Simulation summary

- amorphous SiO2 with a surface OH concentration of 4.1 × 10¹⁴ cm⁻², etch step (*O)SiF3 + HCl(g) + H2O(g) → *OH + H2O(g) + SiClF3(g) (HCl breaking the last Si-O back bond, with H2O as the proton's relay; once the site has reacted with 2 HF), initial bond lengths at one Si site: Si–F 1.56, 1.57, 1.57 Å, Si–O 1.60 Å, cell area 1.45 nm²: transition-state theory on HSE06-D3(BJ)//r²SCAN+rVV10 (remark: r2SCAN+rVV10 missed its lab check on barriers; one patch of a glass that a learned potential made; one site of one small amorphous model; the products lie above the transition state; the surface is metastable, as it has a lower form) log10 of the first-order rate constant in s⁻¹ for reaction of the adsorbed reactant at 25 °C -5.0, log10 of the first-order rate constant in s⁻¹ for reaction of the adsorbed reactant at 250 °C 2.2, log10 of the first-order rate constant in s⁻¹ for reaction of the adsorbed reactant at 600 °C 6.1
- Si(100)-(2×1), with one H on each dimer atom, reaction Si-H* + AlH3(NMe3) → Si-AlH2(NMe3)* + H2 (ligand exchange on a hydrogen-ended surface), 1.18 nm² cell: transition-state theory on HSE06-D3(BJ)//r²SCAN+rVV10 (remark: not checked against measurements) log10 of the first-order rate constant in s⁻¹ for barrier crossing from the adsorbed state at 100 °C -3.1, log10 of the first-order rate constant in s⁻¹ for barrier crossing from the adsorbed state at 200 °C 0.2, log10 of the first-order rate constant in s⁻¹ for barrier crossing from the adsorbed state at 300 °C 2.4, log10 of the first-order rate constant in s⁻¹ for barrier crossing from the adsorbed state at 400 °C 4.0
- otherwise adsorbate-free Ge(001)-(2×1), reaction SnH3* → SnH2* + H* (decomposition of an adsorbed fragment; the group's H moves to a surface Ge atom that is bonded to its site, and its Sn atom bonds to a surface Ge atom that is bonded to its site) at neighbouring atoms of two dimers in one row (Ge-SnH3 and Ge-H), periodic surface cell, 2.56 nm²: transition-state theory on RPBE//r²SCAN+rVV10 (remark: r2SCAN+rVV10 missed its lab check on barriers; a state with two lone dangling bonds may have a lower, spin-polarized form; this method's largest rise lies between other states) log10 of the rate constant in s⁻¹ at 300 °C 10.3, log10 of the rate constant in s⁻¹ at 400 °C 10.6, log10 of the rate constant in s⁻¹ at 500 °C 10.8
- β-Si3N4(0001) with 6.0 NH2 and 6.0 NH per nm², reaction N-H* + FeCp2 → N-Fe(C5H5)* + CpH (first ligand exchange), 1.50 nm² cell: transition-state theory on rev-vdW-DF2//r²SCAN+rVV10 (remark: r2SCAN+rVV10 missed its lab check on barriers; a spin crossing wasn't calculated; its electronic state is in doubt) log₁₀ of the first-order rate constant for reaction from the adsorbed state, in s⁻¹, at 100 °C -27.7, log₁₀ of the first-order rate constant for reaction from the adsorbed state, in s⁻¹, at 200 °C -18.9, log₁₀ of the first-order rate constant for reaction from the adsorbed state, in s⁻¹, at 300 °C -13.2, log₁₀ of the first-order rate constant for reaction from the adsorbed state, in s⁻¹, at 400 °C -9.2
- Si(001)-2×1 topped by a layer of Ge and otherwise clean, reaction SbH* → Sb* + H* (decomposition of an adsorbed fragment; the group's H moves to a surface Ge atom that is bonded to its site) bridging neighbouring atoms of two dimers in one row (Ge and Ge), slab area 2.36 nm² per cell: transition-state theory on rev-vdW-DF2//r²SCAN+rVV10 (remark: r2SCAN+rVV10 missed its lab check on barriers; a state with two lone dangling bonds may have a lower, spin-polarized form) log₁₀(k/s⁻¹) for barrier crossing at 400 °C 9.7, log₁₀(k/s⁻¹) for barrier crossing at 600 °C 10.4, log₁₀(k/s⁻¹) for barrier crossing at 800 °C 10.8, log₁₀(k/s⁻¹) for barrier crossing at 1000 °C 11.2
- GaN(0001) with a mixed termination of 75% Ga–OH and 25% Ga–H2O, etch step *Ga + *OH + HCl(g) + H2O(g) → *Ga-Cl + H2O(g) + H2O(g) (HCl turning OH into H2O, with H2O as the proton's relay), 1.05 nm^2 surface supercell: transition-state theory on HSE06-D3(BJ)//r²SCAN+rVV10 (remark: not checked against measurements; a barrierless path may exist; the polar slab has an unscreened field; the products lie above the transition state; the saddle may be that of another motion; the surface is metastable, as it has a lower form) log10 of the rate constant (s⁻¹) from an intermediate at 25 °C 2.2, log10 of the rate constant (s⁻¹) from an intermediate at 250 °C 6.9, log10 of the rate constant (s⁻¹) from an intermediate at 600 °C 9.5